Computed values

According to r2SCAN + one-dimensional multiphonon theory with HSE06 coupling, W_i in monoclinic hafnium(IV) oxide (spin state with total moment 0 μB for defect charge +2 and 1 μB for defect charge +1) (remark: the carrier changes its orbital on the way; from an extrapolated curve; near or past the s-wave limit, so it only shows fast capture; depends on where the coupling is taken; such values missed their lab check badly, and real capture can be far faster) has a direct multiphonon capture cross-section at 300 K (electron capture at charge +2) of 9.4e-14 cm².
According to r2SCAN+rVV10, a C atom (bonded to H and 2 C, and to 2 W of the surface) of intact adsorbed benzaldehyde on adsorbate-free W(110) (areal coverage of 0.88 per square nanometer) has a bond length C-H of 1.11 Å, a bond length C-C of 1.47 Å, a shortest bond length C-W (to the surface) of 2.49 Å, a longest bond length C-W (to the surface) of 2.58 Å and a height above the adsorbate-free surface's top heavy atom of 2.0 Å.